First-principles data

When orthorhombic intermetallic Ni₂IrZn (space group Cmmm, orthorhombic) is calculated with r2SCAN, the principal component of the electric field gradient at the iridium site is 1.63 ×10²¹ V/m² and the (V_xx − V_yy)/V_zz at the Ir site is 0.67.